Calculated properties

When migration of the Al interstitial in monoclinic zirconium(IV) oxide [No. 14] (path: the lowest for long-range travel within one plane, charge +3) is calculated with r2SCAN (remark: not checked against measurements), the lowest principal component of the activation elastic dipole tensor, transition state minus the orientation average of the ground state (positive if the crystal expands) is -14.7 eV, the intermediate principal value of the saddle-point elastic dipole tensor relative to the orientation-averaged ground state (positive = expansive) is 7.6 eV and the ΔP_max, largest principal elastic dipole of the transition state after subtracting the orientation-averaged ground-state dipole (positive for dilatation of the crystal) is 16.9 eV.